Simulation summary

Within r2SCAN, an In atom (with a share of the trapped electrons; neighbours O at 2.09, 2.14, 2.15 and 2.44 Å; nearest metal In at 2.86 Å; 2.17 Å from the defect) at an O vacancy (charge 0; the missing O was bonded to 2 In and 1 Ga; nearest metals In at 1.0 Å, In at 2.2 Å, Ga at 2.9 Å, Ga at 3.4 Å and Zn at 3.7 Å) in a-InGaZnO4 obtained at a quenching rate of 270 K ps⁻¹ (remark: a learned potential made the glass; the structure isn't a minimum in HSE06) is found to have an excess s-electron population in the atomic sphere over that of the same atom in the absence of the defect of 0.10.